First-principles data

r2SCAN+SOC predicts that SnPd7Te8 (tin palladium telluride) [P3m1, trigonal] (near configuration) has a density of states within about 0.4 eV of the Fermi level of 0.525 states/eV per atom.
rev-vdW-DF2 predicts that cadmium incorporated on the indium sublattice in Sc3In2Al intermetallic [P4/mmm, tetragonal] (sublattice concentration 1/8) has a density of states within about 0.4 eV of the Fermi level of 0.836 states/eV per atom.
r2SCAN+SOC gives tin incorporated on the niobium sublattice (site 1 of 4) in ordered Ta0.5Nb0.5N [P3m1, trigonal] (doped with 25% tin) a density of states within about 0.4 eV of the Fermi level of 0.329 states/eV per atom.
DFT (LDA) gives PtPdIr2Ca4N4 [Fmmm, orthorhombic] a density of states within about 0.4 eV of the Fermi level of 0.378 states/eV per atom.
DFT-PBEsol gives lead incorporated on the silver sublattice in AgNiTe2 (silver nickel telluride) [R-3m, rhombohedral] (sublattice concentration 1/7) a density of states within about 0.4 eV of the Fermi level of 0.570 states/eV per atom.
rev-vdW-DF2 predicts that hafnium incorporated on the titanium sublattice in C11b PdTi2 (sublattice concentration 1/18) has a density of states within about 0.4 eV of the Fermi level of 0.794 states/eV per atom.
rVV10 predicts that ordered WVS3.5Se0.5 [P1, triclinic] has a density of states within about 0.4 eV of the Fermi level of 0.282 states/eV per atom, a spin polarisation near the Fermi level of -37.52 % and a largest spin moment on one atom of 0.775 μB.
rVV10 gives a neutral germanium-on-bismuth antisite defect in Ge2BiGaTe5 [R3m, rhombohedral] (supercell of 36 atoms) (remark: doubtful) a density of states within about 0.4 eV of the Fermi level of 0.415 states/eV per atom.
DFT (LDA) predicts that Ca2Ir4Ga3Sn intermetallic [P-4m2, tetragonal] has a density of states within about 0.4 eV of the Fermi level of 0.417 states/eV per atom.
OFR2 gives ZrTiSe4 [P2/m] a density of states within about 0.4 eV of the Fermi level of 0.219 states/eV per atom.
hybrid DFT (HSE06) gives Ir substituting for Pt (6-fold site) in SrPt4B [P6/mmm] (1 in 24) a density of states within about 0.4 eV of the Fermi level of 0.390 states/eV per atom.
r2SCAN+SOC predicts that Mn substituting for Co in Co2AlSi2 [P-3m1] (1 in 12) has a density of states within about 0.4 eV of the Fermi level of 0.430 states/eV per atom.
r2SCAN+rVV10 predicts that nickel incorporated on the cobalt sublattice in Y4CoCu3 intermetallic [Pmm2, orthorhombic] (sublattice concentration 1/4) has a density of states within about 0.4 eV of the Fermi level of 0.766 states/eV per atom.
optB88-vdW gives antimony incorporated on the germanium sublattice in TiIrGe (titanium iridium germanide) [P-6m2, hexagonal] (sublattice concentration 1/12) a density of states within about 0.4 eV of the Fermi level of 0.644 states/eV per atom.
r2SCAN+D3(BJ) predicts that a neutral iridium self-interstitial in Ir2Cu3Al5 intermetallic [C2/m, monoclinic] (supercell of 30 atoms) has a density of states within about 0.4 eV of the Fermi level of 0.303 states/eV per atom.
r2SCAN+SOC predicts that tungsten incorporated on the niobium sublattice (14-fold site) in Nb8V intermetallic [I4/mmm, tetragonal] (doped with 12.5% tungsten) has a density of states within about 0.4 eV of the Fermi level of 1.257 states/eV per atom.
DFT (LDA) predicts that a neutral magnesium vacancy (next to 2 Mg and 6 Zn) in Mg4Zn3 intermetallic [R-3, rhombohedral] (supercell of 28 atoms) has a density of states within about 0.4 eV of the Fermi level of 0.303 states/eV per atom.
WC predicts that ordered Ta0.75Nb0.25B [Pm-3m, cubic] has a density of states within about 0.4 eV of the Fermi level of 0.210 states/eV per atom.
hybrid DFT (HSE06) gives Mg14ZnSi (magnesium zinc silicide) [P-6m2, hexagonal] a density of states within about 0.4 eV of the Fermi level of 0.350 states/eV per atom.
DFT-PBEsol predicts that tin incorporated on the titanium sublattice in Ti3Zn3N (titanium zinc nitride) [Fd-3m, cubic] (sublattice concentration 1/12) has a density of states within about 0.4 eV of the Fermi level of 0.645 states/eV per atom.
DFT-PBEsol predicts that cadmium incorporated on the tin sublattice in antiperovskite SnY3C (sublattice concentration 1/8) has a density of states within about 0.4 eV of the Fermi level of 0.388 states/eV per atom.
OFR2 predicts that Ta substituting for Nb (site 2 of 2) in Nb2C [Pnma] (1 in 16) has a density of states within about 0.4 eV of the Fermi level of 0.426 states/eV per atom.
optPBE-vdW gives Te substituting for S (next to 1 Ag and 3 In) in AgInS2 [Pmn21] (1 in 16) a density of states within about 0.4 eV of the Fermi level of 0.068 states/eV per atom.
r2SCAN+rVV10 gives a neutral aluminum vacancy (site 3 of 6) in Ru3CuAl6 intermetallic [Amm2, orthorhombic] (supercell of 30 atoms) a density of states within about 0.4 eV of the Fermi level of 0.346 states/eV per atom.
hybrid DFT (HSE06) gives ScZrFeGe2 (scandium zirconium iron germanide) [C2/m, monoclinic] a density of states within about 0.4 eV of the Fermi level of 0.450 states/eV per atom.
DFT (r2SCAN) predicts that a neutral aluminum vacancy in LaAu4ZnAl2 intermetallic [R-3m, rhombohedral] (supercell of 32 atoms) has a density of states within about 0.4 eV of the Fermi level of 0.370 states/eV per atom.
DFT-PBEsol gives gold incorporated on the palladium sublattice (12-fold site) in Pd5AgSi (palladium silver silicide) [P4/mmm, tetragonal] (sublattice concentration 1/20) a density of states within about 0.4 eV of the Fermi level of 0.507 states/eV per atom.
DFT (r2SCAN) predicts that manganese incorporated on the chromium sublattice (site 2 of 4) in Ta3WCr8 intermetallic [P3m1, trigonal] (sublattice concentration 1/24) has a density of states within about 0.4 eV of the Fermi level of 1.030 states/eV per atom.
DFT-PBEsol gives La substituting for Sr in Ba5Sr4Ca4 [P-1] (1 in 8) a density of states within about 0.4 eV of the Fermi level of 1.439 states/eV per atom.
optB88-vdW gives Sb substituting for Ni in L12 Ni3Ge [Pm-3m] (16.7% Sb) a density of states within about 0.4 eV of the Fermi level of 0.607 states/eV per atom.
DFT-PBEsol predicts that cadmium incorporated on the magnesium sublattice in MgLaY intermetallic [I4mm, tetragonal] (sublattice concentration 1/9) has a density of states within about 0.4 eV of the Fermi level of 1.172 states/eV per atom.
r2SCAN+SOC predicts that arsenic incorporated on the silicon sublattice in CaAl2Si2 (calcium aluminum silicide) [P63/mmc, hexagonal] (sublattice concentration 1/12) has a density of states within about 0.4 eV of the Fermi level of 0.143 states/eV per atom.